First-principles data

the elementary step SiH3Cl* → SiH2Cl* + H* on the F-precovered (10.2 per nm²) Si-terminated IrSi(011) surface, axes b < a < c (supercell area of 1.57 nm²) was studied in r2SCAN+rVV10//rev-vdW-DF2 (remark: the same calculation in rev-vdW-DF2 missed its lab check on clean surfaces' barriers; the layer has a lower arrangement that the search missed; the saddle has no imaginary mode on a rigid slab; the surface itself rearranges; counts from the reactant's rearranged layer; the top may be too high, as its layer is in a higher form than the reactant's; the search may have missed a lower arrangement of the layer; may include a further rebuilding of the surface; any barrier to entering the layer is left out; DFT didn't follow the whole path), where its Ea,app (from the gas-phase reactant) equals -0.47 eV.
Within r2SCAN+rVV10, an O atom (in O2S; bonded to S, and to Si of the surface) of reacted SO2 (turned into CH3O2S (with CH3 from the slab, on Si)) on α-cristobalite SiO2 (101) with a trimethylsiloxy grafting density of 2.4 nm⁻² and a surface OH density of 2.4 nm⁻² (at a coverage of 0.61/nm²) (remark: one of several forms of this termination; other products may be lower) is found to have a bond length d(O-S) of 1.63 Å, a distance from adsorbate O to the bonded surface Si atom of 1.68 Å and a Δz above the uppermost heavy atom of the adsorbate-free surface of -0.9 Å.